Calculated properties

According to harmonic transition-state theory on r2SCAN+rVV10//rev-vdW-DF2, the reaction Ru(acac)2(CO)2* → Ru(acac)2(CO)* + CO* on Al-terminated RuAl(100) precovered with 11.2 H per nm² (1.61 nm² cell, acac: acetylacetonate) (remark: the same calculation in rev-vdW-DF2 missed its lab check on clean surfaces' barriers; may be too fast, as any rise to the separated fragments isn't counted) has a log10 of the forward rate constant in s⁻¹ (200 °C) of 1.0, a log10 of the forward rate constant in s⁻¹ (300 °C) of 3.2 and a log10 of the forward rate constant in s⁻¹ (400 °C) of 4.7.
According to G0W0@ωB97X-D3(BJ)//ωB97X-D3(BJ), gaseous BCl (name: boron monochloride) (remark: not checked against measurements) has a binding energy of occupied level 4 (counted from the highest, with levels of like energy grouped) of 27.2 eV.
According to ωB97X-D3(BJ), the gas-phase ligand exchange Ir(EtCp)(CO)2 + AlCl3 → IrCl(CO)2 + Al(EtCp)Cl2 has a reaction entropy at 298 K and 1 bar of 19.0 J/(mol K) and a zero-point contribution to the reaction enthalpy of -0.5 kJ/mol.
According to optB86b-vdW on r2SCAN geometries, Rh migration by the vacancy mechanism in WSi2 in I4/mmm (on W's site, paired with a vacancy of W, rich limits set by the pure elements or spontaneous vacancies, ignoring other compounds) (remark: the same calculation in r2SCAN missed its lab check; may not be converged with the cell's size; an upper bound; diffusion in real samples may be far faster) has an activation energy of diffusion with equilibrium vacancies (W-rich) of 9.05 eV and an activation energy of diffusion with equilibrium vacancies (Si-rich) of 8.13 eV.
At the r2SCAN+rVV10 level, an NbOI2-type monolayer of NbOClBr (Cl above, Br below) (in a form that is antipolar, with alternate rows of cells reversed, on the polar form's lattice) (remark: not checked against measurements) shows an energy relative to the polar form of 0.5 meV per 8-atom cell.
According to ωB97M-V/C-PCM//B3LYP-D4, the aqueous cleavage of the Si-C bond of Si(OSiH3)(OH)2-CH3 (a cluster model of a low-k organosilicate) by water (helped by NH3) (3 further explicit waters, etchant at 1 mol/L, associative path) (remark: this method missed its lab check) has a Gibbs energy of the reactant complex relative to the separated reactants (25 °C) of 27.0 kJ/mol, a Gibbs energy of the first transition state relative to the separated reactants (Si-O forms and H transfer, 25 °C) of 67.1 kJ/mol, a Gibbs energy of the intermediate relative to the separated reactants (adduct, 25 °C) of 66.3 kJ/mol, a Gibbs energy of the second transition state relative to the separated reactants (Si-C breaks and H transfer, 25 °C) of 156.5 kJ/mol and a Gibbs energy of the product complex relative to the separated reactants (25 °C) of -65.8 kJ/mol.
At the DD-PBE0 level, low-density amorphous InGaZnO4 (mass density 5.53 g/cm³) containing an O_i defect (remark: a learned potential made the glass; not checked against measurements, and a related check on crystals missed) shows a standard deviation over sites of the transition level above valence band (0/-2) of 0.30 eV.
At the optB88-vdW//rev-vdW-DF2 level, the dissociation of SiBr4* into SiBr3* and Br* on the Si-terminated Mo3Si(110) surface precovered with 11.8 Si atoms/nm² (in-plane cell area 1.35 nm²) (remark: not checked against measurements; the surface itself rearranges) shows a reaction energy (each species adsorbed separately) of -0.95 eV.
At the TASK on r2SCAN geometries level, α-Ga2O3 (R-3c) doped with Mo on 6.25% of the Ga sites (2.6×10²¹ cm⁻³) (without spin-orbit coupling, periodic arrangement of neutral dopant atoms, undoped bulk r2SCAN cell dimensions) (remark: not checked against measurements) shows a mean energy of the majority-spin Mo d level in the conduction band (above the valence band edge) of 7.14 eV, a bottom of the majority-spin Mo d level in the conduction band (above the valence band edge) of 6.80 eV, a top of the majority-spin Mo d level in the conduction band (above the valence band edge) of 7.59 eV, a filling of the majority-spin Mo d level in the conduction band of 0.0 % and a share on Mo of the majority-spin Mo d level in the conduction band of 54 %.
At the r2SCAN ΔSCF on r2SCAN+rVV10 geometries level, a Si atom (in C3H9Si; bonded to 3 C, and to O of the surface) of reacted SiMe3F (split into C3H9Si (on O) and F (on Zr)) on clean monoclinic ZrO2(-111) surface (at a coverage of 0.75/nm²) (remark: its lab check passed, but had no case like this; other products may be lower) shows a core-level Si 2p3/2 binding energy (from the vacuum level of the adsorbate-free surface, calibrated to one measured line) of 105.94 eV.
According to PBEsol ΔSCF on r2SCAN+rVV10 geometries, an N atom (bonded to 2 C, and to Al of the surface) of intact adsorbed pyridine on AlN(0001) with a 3:4 ratio of adsorbed F to top-layer Al (at a coverage of 1.00/nm²) (remark: not checked against measurements; the slab has an unscreened polarization field; a bond of the surface opens) has a core-level N 1s binding-energy shift (relative to N bonded to 2 C in gaseous pyridine) of 1.26 eV.
According to PW6B95-D3(BJ)//ωB97X-D3(BJ), the gas-phase conversion of GeH4 to GeH3OC(CH3)(O) via protonolysis by CH3C(O)OH with release of H2 (remark: the same calculation in ωB97M-V missed its lab check on activation energies) has an activation enthalpy at 298 K (from separated reactants, singlet path) of 145.3 kJ/mol.